Compound & Space group & System & Method & Remark & Result \\
\hline
zinc-blende GaP & - & Cu$_{\mathrm{i}}$, q = +1, defect density 1×10²⁰ cm⁻³, without phonon-carrier scattering & PBEsol (partly with r2SCAN force constants) + T-matrix and Boltzmann transport & the same calculation in r2SCAN missed its lab check on dopants that give free carriers; the defect's scattering is probably a little low; may not be converged in the phonon mesh & κ$_{lat}$ at room temperature with defect-induced IFC changes alone (defect mass set to zero) 57.6 W/(m·K) \\
Si(100)-(2×1), with one H on each dimer atom & - & SiH4 adsorbed, 1.18 nm² cell & ωB97M-V//r2SCAN+rVV10 & not checked against measurements & molecular ΔE$_{ads}$ (negative for binding) -0.26 eV \\
(111) face of TiN with a full O adlayer, one-third H-capped, occupying the positions of the missing next N layer & - & surface O atom (bonded to 3 Ti; accepting an H bond from N; 0.1 Å below the adsorbate-free surface's top heavy atom) beside reacted BuNH2 (turned into C4H12N (with H from the slab, with no bond to the surface)), areal coverage of 1.08 per square nanometer & r2SCAN on r2SCAN+rVV10 geometries & an idealized termination; other products may be lower & Q$_{Bader}$ of O (ground state) -1.28 e \\
missing oxygen atom in the amorphous InGaZnO$_4$ network & - & averaged over sites & r2SCAN meta-GGA & a learned potential made the glass; probably too shallow; leaves out levels buried in the valence band, so may be too shallow; some of its traps are shallow in r2SCAN, and may ionise in a larger cell & occupied KS defect level relative to the CBM, charge state 0 -0.68 eV \\
perovskite CaTiO3 with 1 Sn for Ti in 8 formula units & - & stress-free, space group P1, pseudocubic axes a ≤ b ≤ c, single domain at 0 K and fixed strain & DFT (PBEsol) & the same calculation in r2SCAN+rVV10 missed its lab check; functionals disagree on how polar it is; the cell is polar, so this may be a frozen ferroelectric's response; r2SCAN+rVV10 overestimates undoped CaTiO3's permittivity & lowest principal static dielectric constant 133; intermediate principal value of the static permittivity tensor 142; static dielectric constant κ along the highest-permittivity principal axis 204 \\
hcp Co & - & Fe$_{\mathrm{Co}}$ & RPBE & this method missed its lab check & formation energy relative to the unstrained crystal at -1.5% hydrostatic volume strain 20 meV; formation energy relative to the unstrained crystal at +1.5% hydrostatic volume strain -20 meV; strain-induced change in formation energy, (001) biaxial strain of -2% 6 meV; strain-induced change in formation energy, (001) biaxial strain of +2% -9 meV; formation energy relative to the unstrained crystal at -1% strain under [100] uniaxial stress 0 meV; formation energy relative to the unstrained crystal at +1% strain under [100] uniaxial stress -2 meV \\
Ga-substituted m-phase Hf$_{0.5}$Zr$_{0.5}$O$_2$ (P21/c) with a Ga cation fraction of 6.25% and a compensating O-vacancy fraction of 1.56% & - & -1% biaxial strain relative to the polar phase's (001) plane, lowest-energy orientation for this phase, one Hf$_{15}$Zr$_{15}$Ga$_2$O$_{63}$ SQS cell & DFT-LDA & not checked against measurements & shortest axis of the pseudocubic unit cell 4.936 Å; pseudocubic lattice parameter b$_{pc}$, with a$_{pc}$ ≤ b$_{pc}$ ≤ c$_{pc}$ 5.133 Å; largest of the three pseudocubic cell lengths 5.259 Å \\
twin boundary on the (31$\bar{4}$4) plane of WC-structure WC & - & - & r2SCAN meta-GGA & not checked against measurements & ideal work of separation 4.50 J m-2 \\
Si0.5Ge0.5(100), with OH on each dimer's Si and H on its Ge, on alternate sides of the row & - & butanethiol adsorbed, 1.22 nm² periodic slab model & transition-state theory on HSE06-D3(BJ)//r2SCAN+rVV10 & not checked against measurements; one random arrangement of the alloy & E$_a$(molecular desorption, 250 °C) in the Arrhenius rate law 0.63 eV; log10(k$_{des}$/s⁻¹) for molecular desorption at 150 °C 9.7; log10(k$_{des}$/s⁻¹) for molecular desorption at 250 °C 11.2; log10(k$_{des}$/s⁻¹) for molecular desorption at 350 °C 12.2; log10(k$_{des}$/s⁻¹) for molecular desorption at 450 °C 12.8 \\
surface reaction CHNH_ads → HCN_ads + H_ads on single-crystal Cu(111) & - & - & r2SCAN+rVV10//rev-vdW-DF2 & not checked against measurements & ΔE of reaction with adsorbates at infinite separation 0.35 eV \\
aqueous oxidation of the Si-Si bond of SiH2(SiH3)-SiH3 (a cluster model of silicon) by H2O2 with H3O⁺ & - & one-step oxidation by 1 molar preassociated etchant with 3 added explicit waters & DLPNO-CCSD(T)/CBS//B3LYP-D4 plus ωB97M-V/SMD solvation & this method missed its lab check & largest free energy barrier at 25 °C measured from the reactants or any preceding minimum 125.5 kJ/mol; base-10 logarithm of the per-bond Eyring rate in s⁻¹ at 25 °C and a pre-associated etchant concentration of 1 mol L⁻¹ -9.2 \\
monoclinic HfO2(010) between Pt(111) electrodes & - & Hf atom (bonded to 5 O at 2.06 to 2.25 Å and 2 Pt at 2.72 to 3.27 Å; 2.5 Å into the monoclinic HfO2(010) from the electrode's outer plane) in a stack & r2SCAN ΔSCF & atoms' shifts narrowly missed their lab check; one small model of the interface; the oxide's binding energies are probably too high & E$_B$^F(Hf 4f, solid) − E$_B$^V(Hf 4f, HfF$_4$ gas) -9.07 eV \\
isolated neutral Be–Sb diatomic system & - & lowest electronic state found, interaction energy divided by the bare nuclear Coulomb repulsion & scalar-relativistic r2SCAN & not checked against measurements & screening function φ(0.125 Å) 0.397; screening function φ(0.15 Å) 0.347; screening function φ(0.2 Å) 0.274; screening function φ(0.25 Å) 0.217; screening function φ(0.3 Å) 0.172; screening function φ(0.35 Å) 0.138 \\
α-AlF$_3$(11$\bar{2}$0) & - & ligand transfer F* + Si(CH3)4 → CH3* + SiF(CH3)3, which hands CH3 to a top Al atom (originally bonded to 5 F), in-plane supercell area: 1.39 nm2 & transition-state theory on ωB97M-V//r2SCAN+rVV10 & r2SCAN+rVV10 missed its lab check on barriers & log10 of the rate coefficient in s⁻¹ for crossing the activation barrier from the adsorbed state, 150 °C 0.0; log10 of the rate coefficient in s⁻¹ for crossing the activation barrier from the adsorbed state, 250 °C 2.3; log10 of the rate coefficient in s⁻¹ for crossing the activation barrier from the adsorbed state, 350 °C 4.0 \\
AlB2-type NbB2 & P6/mmm & (11-20) top surface, current along [0001], single crystal with fully diffuse surfaces & r2SCAN + a Boltzmann size-effect model & not checked against measurements; its bulk resistivity comes from a calculation that missed its lab check & ρ$_{film}$ (5 nm, 295 K) 15.6 μΩ·cm; ρ$_{film}$ (10 nm, 295 K) 12.5 μΩ·cm; ρ$_{film}$ (20 nm, 295 K) 10.9 μΩ·cm \\
aqueous cleavage of the Si-O bond of Si(OH)2-O in the ring Si(OH)2O(SiH2O)4 (a cluster model of SiO2) by water & - & associative mechanism, in pure water, 3 extra water molecules treated explicitly & PBE0-D3(BJ)/SMD//B3LYP-D4 & this method missed its lab check; the change with temperature is unreliable & base-10 logarithm of the per-bond Eyring rate (s⁻¹) in neat water at 80 °C -0.2; base-10 logarithm of the per-bond Eyring rate (s⁻¹) in neat water at 160 °C 0.3 \\
cubic BP & - & In$_{\mathrm{B}}$, N$_{defect}$ = 1E+20 cm-3, zero defect charge & PBEsol (partly with r2SCAN force constants) + T-matrix and Boltzmann transport & the same calculation in r2SCAN missed its lab check; from a small supercell, whose images affect the defect strongly & κ$_L$ (300 K, defect mass perturbation only) 141 W/(m·K); κ$_L$ (300 K, defect IFC perturbation only) 242 W/(m·K) \\
a-Al$_2$O$_3$ with a surface OH coverage of 7.2 per nm² & - & reaction O-H* + MoO2Cl2 → O-MoO2Cl* + HCl at a full inhibitor layer of dichlorodimethylsilane (bound by SiMe2Cl2 + H* → SiC2H6Cl* + HCl; 3.6 per nm²), 1.11 nm² periodic slab model & r2SCAN+rVV10 & not checked against measurements; one patch of a glass that a learned potential made; the slab has a lower form & apparent activation energy relative to the separated reactants 1.92 eV; activation barrier relative to the adsorbed state 2.36 eV; energy change of reaction from isolated reactants to adsorbed products 1.63 eV; ΔE$_{rxn}$ (separated reactants → separated products) 0.90 eV \\
the reaction Al(N(CH3)2)F* → AlF* + N(CH3)2* on Al/Ir-terminated IrAl(110) & - & - & rev-vdW-DF2 & - & d(Al–N) at the transition state for the bond being cleaved 2.54 Å; modulus of the imaginary harmonic frequency of the transition structure on a rigid slab 176 cm^-1; q$_{Bader}$(ads) at the TS 0.56 e; ZPE correction to E$_a$,fwd -0.04 eV \\
NbPdSi & Pnma & r2SCAN structure, axes b < a < c & DFT (PBEsol) & - & mean Fermi velocity v$_F$ 2.85 ×10⁵ m/s \\
cyclo[CH(SiI$_2$)CHCHCHCH]* -> (Cp)* + SiI$_2$* on Ni/Si-terminated NiSi(111) & - & - & r2SCAN+rVV10//rev-vdW-DF2 & not checked against measurements; the surface itself rearranges; a bond is so stretched that an adsorbate may be little more than its pieces & ΔE of reaction with adsorbates at infinite separation -0.63 eV \\
SiH/Ru(10$\bar{1}$5) & - & - & r2SCAN+rVV10//rev-vdW-DF2 & the same calculation in rev-vdW-DF2 missed its lab check & formation energy w.r.t. SiH$_4$(g) + H$_2$(g) -2.76 eV \\
amorphous In-Ga-Zn oxide (In:Ga:Zn = 1:1:2) & - & In atom (bonded to 5 O at 2.09 to 2.16 Å), defect-free, quenched sample 2 & LAK on r2SCAN geometries & such values missed their lab check, which had only other elements; a learned potential made the glass & indium-115 quadrupolar coupling C_Q -176 MHz \\
reaction MoOCl$_4$* + H* → MoOCl$_3$* + HCl* on Si-terminated Mo$_5$Si$_3$(110) & - & - & RPBE//rev-vdW-DF2 & this method puts whole depositions too far uphill; a bond is so stretched that an adsorbate may be little more than its pieces & ΔE of reaction with adsorbates at infinite separation 0.37 eV \\
gas-phase dissociative electron attachment e⁻ + Ir(iPr-amd) → Ir + iPr-amd⁻ & - & iPr-amd: N,N'-diisopropylacetamidinato & PBE0-D3(BJ)//ωB97X-D3(BJ) & not checked against measurements; includes a large, rough spin-orbit shift & thermochemical threshold at 0 K 1.30 eV \\
N_O in amorphous In-Ga-Zn-O (In:Ga:Zn = 2:3:1) & - & O site originally coordinated by two Ga at 1.84 and 1.87 Å and one In at 2.07 Å & DD-PBE0 & a learned potential made the glass; not checked against measurements, and a related check on crystals missed; one site in one model & energy of reaction of ½N$_2$ with the oxygen vacancy of charge 0 to give a filled site of charge -1 (Fermi level at the bottom of the conduction band, negative if energetically favourable) -0.19 eV; energy of reaction of ½N$_2$ with the oxygen vacancy of charge +2 to give a filled site of charge -1 (Fermi level at the bottom of the conduction band, negative if energetically favourable) -2.67 eV \\
rs-Al$_{0.67}$Sc$_{0.33}$N with 18.8% Ti and 6.25% charge-compensating vacancies on the cation sites & - & cell and ions relaxed to zero stress, single Al$_{20}$Sc$_{16}$Ti$_9$N$_{48}$ SQS cell & r2SCAN+rVV10 & - & volume per cation site 19.27 Å^3 \\
Ti in place of Ga at the 180° domain wall on (10-10) in wurtzite GaN & - & the zigzag inversion boundary IDB*, charge +1, one defect per 99 Å² of wall & PBEsol on r2SCAN+rVV10 geometries & not checked against measurements; uncorrected for its images' field, which can attract the wall & trapping energy of the defect at the domain wall, positive if attractive 0.140 eV; absolute difference in defect energy between the two domains 0.000 eV \\
2D GeSe (monolayer, SnS prototype) & - & non-polar counterpart constrained to the polar unit cell, with -4% strain applied biaxially & DFT-LDA & not checked against measurements & relative energy (polar phase set to zero) 1.61 meV per 4-atom cell \\
hydroxylated m-ZrO$_2$($\bar{1}$11) slab carrying 4.5 bridging OH per nm² & - & dichlorobis(cyclopentadienyl)hafnium adsorbed, at a gas pressure of 10 Pa, in a 1.33 nm² simulation cell & transition-state theory on HSE06-D3(BJ)//r2SCAN+rVV10 & not checked against measurements; includes a rearrangement of the surface & log10(equilibrium coverage) of the molecularly adsorbed species at 250 °C, as a fraction of sites and with reactions neglected 0.0 \\
isolated neutral Se–Lu diatomic system & - & lowest electronic state found, classical scattering, repulsive part of the potential, vs. center-of-mass energy & scalar-relativistic ωB97M-V & not checked against measurements & σ$_{MT}$(E = 100 eV) 4.77 Å²; σ$_{MT}$(E = 300 eV) 3.03 Å²; σ$_{MT}$(E = 1000 eV) 1.70 Å²; σ$_{MT}$(E = 3000 eV) 0.951 Å² \\
reaction MoCl(CO)$_2$(g) → MoCl(CO)(g) + CO(g) & - & - & PBE0-D3(BJ)//ωB97X-D3(BJ) & not checked against measurements; a ground state's spin is unsure & bond dissociation energy at 0 K 1.43 eV \\